DFT results

reaction NH3* + O* → NH2* + OH* on the Ru(10-15) surface by rev-vdW-DF2 (remark: not checked against measurements) -> reaction energy (each species adsorbed separately) -0.18 eV
gas-phase dissociation SbCl2(SMe) → SbCl2 + SMe by ωB97M-V//ωB97X-D3(BJ) (remark: not checked against measurements) -> bond dissociation energy at 0 K 2.49 eV
Al/F co-substituted polar orthorhombic Hf0.5Zr0.5O2, Al at 3.12% of the cation sublattice and F at 1.56% of the anion sublattice, stress-free, one Zr16Hf15AlO63F SQS, most favourable unconstrained ferroelectric reversal path identified in a cell of 32 f.u. by r²SCAN+rVV10 (remark: not checked against measurements) -> switching barrier 46.4 meV per formula unit
the reaction C2H2* → 2 CH* on Rh(111) precovered with 4.0 I per nm², 1.01 nm² cell by RPBE//rev-vdW-DF2 (remark: only an estimate, as no saddle converged; the clean surface's value is doubtful) -> energy of the transition state less that on the clean surface, both relative to the gas 0.56 eV
an isolated pair of neutral S and La atoms, lowest electronic state found, relative to the separate atoms by scalar-relativistic LDA (remark: not checked against measurements) -> interaction energy (0.6 Å apart) 894.7 eV, interaction energy (0.7 Å apart) 534.7 eV, interaction energy (0.8 Å apart) 342.7 eV, interaction energy (0.9 Å apart) 230.6 eV, interaction energy (1 Å apart) 155.5 eV, interaction energy (1.1 Å apart) 104.5 eV
the aqueous conversion of [MoO3(C2H3O2)2(H2O)]²⁻ (octahedral, singlet, ligand bound by 2 carboxyl O) to [MoO3(C2H3O2)2]²⁻ (octahedral, singlet, ligand bound by 3 carboxyl O), balanced by liquid water; ligand, in any protonation state: acetate by ωB97M-V/SMD//B3LYP-D4 with 12 explicit outer waters and a learned potential's vibrations (remark: not checked against measurements; unsure by about 10 kJ/mol) -> standard Gibbs energy change at 25 °C 31.0 kJ/mol
thermal ALD of Ni2Si on Ni-terminated δ-Ni2Si(100) (axes b < a < c) from NiCl2, then SiH2Cl2, doses: 10 Pa for 2 s then 100 Pa for 10 s, with 5 s purges by a mean-field microkinetic model on RPBE//rev-vdW-DF2 (worse than guessing on published processes) (remark: this model missed its lab check; growth from the precursor alone may be false; some by-products' volatility is assumed; saturation is unsure, as dense layers rebuild the surface; self-limited growth, off the film's composition; the amount may depend on the film's assumed reach; growth that counts as self-limited may still rise with the dose) -> net Ni growth per cycle (400 °C) 30 atoms/nm², net Si growth per cycle (400 °C) 43 atoms/nm²
gas-phase dissociative electron attachment e⁻ + ZnH(NMe2) → Zn(NMe2) + H⁻ by CCSD(T)//ωB97X-D3(BJ) (remark: not checked against measurements) -> thermochemical threshold energy at 0 K 2.80 eV
wurtzite Al0.67Sc0.33N containing 16.7 at.% gallium relative to total cations, zero pressure, single Al24Sc16Ga8N48 SQS realization, uniform (no nucleation or domain walls) switching through the layered hexagonal structure by HSE06 on r²SCAN+rVV10 geometries -> theoretical band gap (at the transition state) 2.87 eV
amorphous SiO2 with 4.1 OH per nm², reaction O-SiH2(NEt2)* → O-SiH3* + EtN=CHMe (β-hydride elimination; following O-H* + SiH2(NEt2)2 → O-SiH2(NEt2)* + HNEt2; the grafted Si is bonded to one O of the surface), 1.45 nm² cell by transition-state theory on ωB97M-V//r²SCAN+rVV10 with a CCSD(T) cluster correction (remark: not checked against measurements; one patch of a glass that a learned potential made) -> log10 of the rate constant of crossing the barrier in s⁻¹ (100 °C) -26.0, log10 of the rate constant of crossing the barrier in s⁻¹ (200 °C) -17.8, log10 of the rate constant of crossing the barrier in s⁻¹ (300 °C) -12.4, log10 of the rate constant of crossing the barrier in s⁻¹ (400 °C) -8.7
tetragonal (P42/nmc) ZrO2 with Ba on 6.25% of the cation sites and Mo on 6.25% of the cation sites, stress-free, one quasi-random Zr28Ba2Mo2O64 cell by DFT (LDA) (remark: not checked against measurements) -> mean optical permittivity 5.66
bare W(110) versus amorphous Si3N4 with 4.3 NH2 and 4.3 NH per nm², initial uptake of methoxo(methyl)bis(methylcyclopentadienyl)hafnium after the inhibitor acetylacetone (enol) (100 Pa; a layer with a one-molecule gap in each cell wherever it stays), precursor at 10 Pa by transition-state theory on r²SCAN+rVV10 (no better than guessing on published processes) (remark: this method missed its lab check on sticking probabilities; first steps on ideal surfaces, not a film's selectivity; one patch of a glass that a learned potential made; the limits are for a further step that takes 1 s or no time; the slab has a lower form; this approach missed its lab check on selectivity; uptake on W(110) may be too low) -> lower limit of log10 of the uptake rate on W(110) over that on Si3N4 (250 °C) -6.3, lower limit of log10 of the uptake rate on W(110) over that on Si3N4 (350 °C) -7.2, upper limit of log10 of the uptake rate on W(110) over that on Si3N4 (250 °C) 8.6, upper limit of log10 of the uptake rate on W(110) over that on Si3N4 (350 °C) 5.9
HfNI adsorbed on Hf/N-terminated HfN(100) by optB88-vdW//rev-vdW-DF2 (remark: the same calculation in rev-vdW-DF2 missed its lab check; the program warned about an electronic state) -> formation energy (against Hf(s), HI(g), NH3(g) and H2(g)) -2.88 eV
niobium on hafnium's site in a stack of monoclinic HfO2(010) sandwiched between TiN(001) electrodes with 3.7 more oxygen atoms per nm², interface 1, 2.9 Å from the electrode's outermost plane, site with 6 O neighbours, 9.4×10¹³ per cm² by DFT-r2SCAN (remark: one site in one model; not checked against measurements) -> formation energy at the electrode's Fermi level (against bcc Nb and hcp Hf) 2.71 eV
H3PO4-assisted Si(NH2)3-NHSiH3 + H2O reaction (aqueous Si–N cleavage, silicon nitride cluster model), 3 additional explicit water molecules, 1 M etchant, associative mechanism by ωB97M-V/SMD//B3LYP-D4 (remark: this method missed its lab check) -> electronic energy of the reactant complex relative to the separated reactants -75.9 kJ/mol, electronic energy of the first transition state relative to the separated reactants (Si-O forms) -61.2 kJ/mol, electronic energy of the first intermediate relative to the separated reactants (adduct) -86.7 kJ/mol, electronic energy of the second transition state relative to the separated reactants (H transfer) -65.4 kJ/mol, electronic energy of the second intermediate relative to the separated reactants (adduct) -80.4 kJ/mol, electronic energy of the third transition state relative to the separated reactants (3 H transfers) -78.5 kJ/mol
monoclinic HfO2 (P2_1/c, monoclinic), interstitial Ru diffusion, path: the lowest for long-range travel within one plane, charge +1 by DFT-HSE06 (remark: the supercell may bias an open shell's anisotropy; not checked against measurements) -> lowest principal value of the saddle's elastic dipole less the ground state's orientation average (positive if it expands the crystal) -4.3 eV, middle principal value of the saddle's elastic dipole less the ground state's orientation average (positive if it expands the crystal) 13.3 eV, highest principal value of the saddle's elastic dipole less the ground state's orientation average (positive if it expands the crystal) 27.8 eV
cubic diamond (C), substitutional Ni impurity (Ni_C), spin state with total moment 0 μB for defect charge +2 and 1 μB for defect charge +1 by DD-r²SCAN (remark: such barriers missed their lab check, and real ones can be far lower) -> classical capture barrier from the configuration-coordinate curves (hole capture at charge +1) 0.01 eV, Marcus capture barrier (hole capture at charge +1) 0.01 eV
GaAs (F-43m, cubic), tensile loading in the [111] direction, uniaxial stress state by DFT-r2SCAN -> strain energy (at 1% tensile strain) 1.0 meV/atom, strain energy (at 2.5% tensile strain) 6.1 meV/atom, strain energy (at 5% tensile strain) 23.6 meV/atom, strain energy (at 7.5% tensile strain) 50.9 meV/atom, strain energy (at 10% tensile strain) 86.4 meV/atom, strain energy (at 12.5% tensile strain) 127.9 meV/atom
an isolated pair of neutral Y and Te atoms, lowest electronic state found, head-on collision, by centre-of-mass energy by scalar-relativistic PBE0 (remark: not checked against measurements) -> distance of closest approach (at 1 eV) 2.042 Å, distance of closest approach (at 3 eV) 1.970 Å, distance of closest approach (at 10 eV) 1.806 Å, distance of closest approach (at 30 eV) 1.563 Å, distance of closest approach (at 100 eV) 1.241 Å, distance of closest approach (at 300 eV) 0.956 Å
asymmetric coincidence-site-lattice boundary Σ23 (5 -14 3)/(-5 -13 6) in bcc Mo, misoriented by 40.5°, with interstitial C, rank 52 among 82 sites, lowest MLIP energy first, solute density 0.66 nm⁻² by DFT-r2SCAN (remark: not checked against measurements) -> segregation energy from its most stable site in bulk Mo (negative if bound) -0.94 eV
Sr/Sn co-substituted wurtzite AlN with cation-site fractions of 4.17% Sr and 4.17% Sn, zero pressure, one Al44Sr2Sn2N48 SQS by DFT-PBEsol -> static permittivity perpendicular to c (at fixed strain) 8.85, static permittivity along c (at fixed strain) 11.13
a free-standing (001) film of 10 cation layers cut from rutile (P42/mnm) TiO2, at +2% biaxial strain, bare by r²SCAN+rVV10 (remark: the same calculation in HSE06 missed its lab check; the k-mesh can miss a band edge) -> ionisation energy (from the bulk band edge, face with the higher vacuum level) 5.94 eV, ionisation energy (from the bulk band edge, face with the lower vacuum level) 5.90 eV
dissociation of adsorbed SiClI3 into SiClI2* and I* on Si-terminated NbSi2(10-12) by rev-vdW-DF2 (remark: this method missed its lab check; the surface itself rearranges) -> activation barrier from the adsorbed reactant 0.08 eV, energy of the transition state relative to the gas-phase reactant -0.76 eV
amorphous In-Ga-Zn oxide (In:Ga:Zn = 5:1:6), O atom (bonded to 3 In and 1 Zn at 2.05 to 2.44 Å), defect-free, quenched sample 2 by LAK on r²SCAN geometries (remark: such values missed their lab check; a learned potential made the glass) -> quadrupole coupling C_Q of ¹⁷O -2.56 MHz
Si, substitutional C impurity (C_Si), zero net charge by DFT-HSE06 -> distance from C to Si (the 4 nearest Si) 2.02 Å, stretching force constant between C and Si (the 4 nearest Si) 5.4 eV/Å²
gas-phase dissociative electron attachment e⁻ + Mn(EtCp)2 → Mn(EtCp) + EtCp⁻ by r²SCAN-D4//ωB97X-D3(BJ) (remark: not checked against measurements; a ground state's spin is unsure) -> thermochemical threshold energy at 0 K 1.39 eV
the gas-phase dissociative electron attachment e⁻ + LaCl → La + Cl⁻ by r²SCAN-D4//ωB97X-D3(BJ) (remark: not checked against measurements; includes a large, rough spin-orbit shift; a ground state's spin is unsure; an atom's spin-orbit lowering may be too small) -> thermochemical threshold energy at 0 K 1.54 eV
HfO2:Zr (Pca2₁, Zr on 50% of cation sites), fully relaxed (zero stress), one Hf16Zr16O64 SQS realization, single ferroelectric domain, Voigt axes 1 ∥ long lattice vector and 3 ∥ P counted from fluorite by r²SCAN+rVV10 (remark: not checked against measurements) -> piezoelectric constant d33 -2.4 pm/V, piezoelectric constant d31 -2.4 pm/V, piezoelectric constant d32 -2.4 pm/V, piezoelectric constant d15 -2.5 pm/V, piezoelectric constant d24 7.3 pm/V, piezoelectric constant d33,f of a clamped film (along c) -3.89 pm/V
O⁻ production by DEA to gas-phase SeO2(OH) with SeO(OH) as the neutral fragment by PBE0-D3(BJ)//ωB97X-D3(BJ) (remark: not checked against measurements) -> thermochemical threshold energy at 0 K 1.16 eV
GeCl3 + NH2 dissociation channel of the isolated GeCl3(NH2) molecule by CCSD(T)//ωB97X-D3(BJ) (remark: not checked against measurements) -> bond dissociation energy at 0 K 3.66 eV
gas-phase reaction Hf(N(CH3)2)3Cp + Si(NH2)4 → Hf(NHSi(NH2)3)(N(CH3)2)2Cp + HN(CH3)2, second reactant: a molecular model of an amino group; surface modeled: silicon nitride by transition-state theory with Eckart tunneling on PW6B95-D3(BJ)//ωB97X-D3(BJ) (remark: not checked against measurements; another of the model's groups binds in the highest saddle, which may lie too low; overstated, as the saddle lies below the reactants) -> log10 of the rate constant in cm³ molecule⁻¹ s⁻¹ (100 °C, high-pressure limit) -17.2, log10 of the rate constant in cm³ molecule⁻¹ s⁻¹ (200 °C, high-pressure limit) -17.2, log10 of the rate constant in cm³ molecule⁻¹ s⁻¹ (300 °C, high-pressure limit) -17.1, log10 of the rate constant in cm³ molecule⁻¹ s⁻¹ (400 °C, high-pressure limit) -17.1
dissociation of adsorbed SiClCH3 into adsorbed CH3 and SiCl on the Si-terminated (112) surface of tetragonal MoSi2 by harmonic transition-state theory on rev-vdW-DF2 (remark: this method missed its lab check on barriers) -> log10 of the forward rate constant in s⁻¹ (200 °C) -0.4, log10 of the forward rate constant in s⁻¹ (300 °C) 1.9, log10 of the forward rate constant in s⁻¹ (400 °C) 3.5